Computed values

Within HISS, Al substituting for Mg in D019 Mg3Y in P63/mmc (1 in 18) is found to have a density of electronic states g(E) within roughly 0.4 eV on either side of the Fermi level of 0.550 states/eV per atom.
Within r²SCAN, Bi2O4Zn (010) in C2/m (film thickness 3.4 Å) is found to have a VBM depth below vacuum of 5.79 eV.
Within MGGAC, Y2Zn3Zr (10-10) in P-3m1 (film thickness 12.6 Å) is found to have a density of electronic states g(E) within roughly 0.2 eV on either side of the Fermi level of 0.871 states/eV per atom.
The Na_Hf defect (13-fold site) in Hf3Te2 in I4/mmm (1 of 15 replaced) was studied in rVV10, where its density of electronic states g(E) within roughly 0.4 eV on either side of the Fermi level equals 0.574 states/eV per atom.
The neutral Vac_Al defect in AlB4Cr2V in Pmmm (32-atom supercell) was studied in r²SCAN, where its maximum host-atom displacement Δr_max equals 0.057 Å.
Within HSE, Co2Fe in P-3m1 is found to have a magnetic moment per atom of 2.33 μB per atom.
The Zn_Ga defect in ordered In0.5Ga0.5Sn in P4/mmm (1 of 8 replaced) was studied in r²SCAN (remark: doubtful: the cells may differ in a second way, such as a distortion that only some of them made, so their differences needn't come from the stated change), where its avg. dopant–NN distance (12 neighbors) equals 3.183 Å and its change in cell volume per atom equals -0.364 %.
Within r²SCAN+D3(BJ), cubic calcium hexafluorozirconate in Fm-3m is found to have a formation energy of -4.11 eV atom⁻¹.
Within AM05, GaGeMg2 (010) in P21/m (film thickness 6.0 Å) is found to have a density of electronic states g(E) within roughly 0.2 eV on either side of the Fermi level of 0.311 states/eV per atom.
MnN3Sr3 (0001) in P63/m (film thickness 5.2 Å) was studied in HISS, where its maximum site-projected spin moment equals 0.893 μB.
LaGa3Al in I4mm was studied in r²SCAN+SOC, where its density of electronic states g(E) within roughly 0.4 eV on either side of the Fermi level equals 0.361 states/eV per atom.
CrGaTa6 in Pm-3 was studied in MACE-MPA-0 (machine-learned potential), where its atomic volume equals 16.9 Å^3/atom.
The neutral V_Se defect (site 4 of 7) in Ge6Se7Sn2Te in Pm (pure-element reservoirs, 32-atom supercell) was studied in PET-OMat-S (machine-learned potential) (remark: doubtful: it includes the strain energy of another functional's geometry), where its E_f equals 2.10 eV.
Within GGA-PBEsol, AlBaGaS3Se in Aem2 is found to have an aggregate shear-wave velocity V_S of 2.195 km s⁻¹ and a Debye characteristic temperature from elastic data of 246.4 K.
Within GGA-PBEsol, AgLaZn2 (001) in Pnma (film thickness 15.3 Å) is found to have a density of electronic states g(E) within roughly 0.2 eV on either side of the Fermi level of 0.767 states/eV per atom.
The neutral V_Se defect in copper aluminum diselenide in P42/m (pure-element reservoirs, 32-atom supercell) was studied in GGA-PBEsol, where its E_f equals 2.24 eV.